Within r2SCAN+rVV10, a (310)-oriented surface of Mg$_4$Ga$_6$Se$_{13}$ (space group I$\bar{4}$3m) (remark: may be polar) is found to have a surface energy of 0.48 J/m2. The (100) surface plane of Zr2Sc2CuRbF16 (space group P-1) was studied in r²SCAN, where its surface energy equals 0.36 J/m2. Within r²SCAN, a (01$\bar{1}$5)-oriented surface of SrLaScSiO$_6$ (space group R3) is found to have a surface energy of 1.18 J/m2. A (001)-oriented surface of SrB$_2$C$_2$ (space group I4/mcm) was studied in r²SCAN, where its surface energy equals 1.29 J/m2. The (021) surface of Nb3N (space group Pnma) was studied in r²SCAN, where its surface energy equals 2.66 J/m2. A (011)-oriented surface of NaTeO$_3$F (space group P2$_1$/c) was studied in r2SCAN+rVV10, where its surface energy equals 0.38 J/m2. Within r²SCAN, a (112)-oriented surface of W$_4$IrB$_4$ (space group C2/m) is found to have a surface energy of 2.37 J/m2. Within r²SCAN, a (011)-oriented surface of NaAg$_2$Mg$_2$Ga$_3$S$_8$ (space group P2) is found to have a surface energy of 0.51 J/m2. Within r2SCAN+rVV10, the (021) surface of Cs4Bi2O5 (space group C2/m) (remark: perhaps lowered by a distortion) is found to have a surface energy of 0.28 J/m2. Within r2SCAN+rVV10, the (100) surface of La2CdSe4 (space group I-42d) is found to have a surface energy of 0.60 J/m2. Within r²SCAN, a (110)-oriented surface of Y$_2$ZrN$_3$ (space group I4/mmm) is found to have a surface energy of 1.19 J/m2. Within r²SCAN, a (0001)-oriented surface of ScZn$_3$As$_3$ (space group P6$_3$mc) (remark: may be polar) is found to have a surface energy of 0.57 J/m2. The (100) surface of InGaN2 (space group P-4m2) was studied in r²SCAN, where its surface energy equals 1.69 J/m2. A (103)-oriented surface of Li$_3$In$_2$AlTe$_6$ (space group I$\bar{4}$2d) was studied in r2SCAN+rVV10, where its surface energy equals 0.47 J/m2. A (10$\bar{7}$)-oriented surface of Cd$_8$Sb$_2$Te$_5$ (space group C2/c) was studied in r2SCAN+rVV10 (remark: perhaps lowered by a distortion), where its surface energy equals 0.39 J/m2. A (10$\bar{1}$4)-oriented surface of BeS (space group R3m) was studied in r²SCAN, where its surface energy equals 0.73 J/m2. A (20$\bar{1}$)-oriented surface of ordered MgTe$_{0.2}$Se$_{0.6}$S$_{0.2}$ (space group P2$_1$) was studied in r²SCAN, where its surface energy equals 0.48 J/m2. Within r²SCAN, a (0001)-oriented surface of Mg$_9$W$_{12}$(OH)$_2$S$_{24}$Br$_{16}$ (space group P3) is found to have a surface energy of 0.04 J/m2. Within r²SCAN, a (100)-oriented surface of NaTlCu$_{12}$Al$_{16}$Th$_2$O$_{48}$ (space group Fm$\bar{3}$) (remark: may be polar) is found to have a surface energy of 1.73 J/m2. The (11-20) surface of Sr3MgCdSb2Te2 (space group R3m) was studied in r2SCAN+rVV10, where its surface energy equals 0.74 J/m2. A (012)-oriented surface of Ir$_2$Si (space group Pnma) was studied in r²SCAN, where its surface energy equals 2.25 J/m2. Within r²SCAN, the (001) surface of ZnAlCrO4 (space group P4122) is found to have a surface energy of 1.71 J/m2. A (20$\bar{1}$)-oriented surface of Ag$_5$CdBeAl$_5$Te$_{12}$ (space group C2) was studied in r²SCAN, where its surface energy equals 0.32 J/m2. The (0001) surface of K6YZr4Se10 (space group R-3m) was studied in r2SCAN+rVV10, where its surface energy equals 0.28 J/m2. A (11$\bar{2}$0)-oriented surface of Co$_4$SiSb$_2$ (space group P6$_3$/mmc) was studied in r²SCAN, where its surface energy equals 1.39 J/m2. A (101)-oriented surface of CaSc$_2$ThHfN$_5$ (space group Cm) was studied in r²SCAN, where its surface energy equals 1.14 J/m2. Within r²SCAN, a (011)-oriented surface of YPt$_2$Cu$_7$Au$_3$ (space group Imm2) (different surface termination) is found to have a surface energy of 1.35 J/m2. A (11-1) slab of CuNi11B12 (space group Cm, no. 8) (ISPIN = 1) was studied in r²SCAN, where its surface energy equals 1.56 J/m2. Within r2SCAN+rVV10, a (10$\bar{1}$4)-oriented surface of ordered Hg$_{0.25}$Cd$_{0.75}$Te$_{0.25}$Se$_{0.75}$ (space group R3m) is found to have a surface energy of 0.47 J/m2. Within r2SCAN+rVV10, the (11-1) surface of Ag2InGaTe2Se2 (space group C2) is found to have a surface energy of 0.44 J/m2. Within r2SCAN+rVV10, a (001)-oriented surface of ordered Cd$_{0.8}$Zn$_{0.2}$O (space group Cmc2$_1$) is found to have a surface energy of 0.95 J/m2. Within r²SCAN, a (3$\bar{1}$$\bar{2}$1)-oriented surface of Ti$_6$Ru$_6$OsAl (space group R$\bar{3}$) is found to have a surface energy of 3.07 J/m2.